SrMg4S3O2 (Cm, no. 8); r²SCAN; mean atomic volume: 16 Å3/atom
YZn2Ge (P4/mmm, no. 123), +0.8% (001) biaxial strain; GGA-PBEsol; density of states N(E) averaged over approximately E_F ± 0.2 eV: 0.291 states/eV per atom; Fermi velocity averaged over the Fermi surface: 8.880 10⁵ m/s; strain energy per atom: 1.346 meV atom⁻¹; mean in-plane normal stress in the tension-positive convention: 1.526 GPa
cadmium sulfide (CdS) (P63mc, no. 186); SCAN; calculated direct band gap: 1.483 eV [observed: CdS (zincblende, F-43m): band gap = 2.53 eV (300 K, direct)]
Pt2Cu2AsPS4 (Cm, no. 8); HISS; E_mix (ref. PtCuPS2 and PtCuAsS2, both Cmc21): 4.810 meV atom⁻¹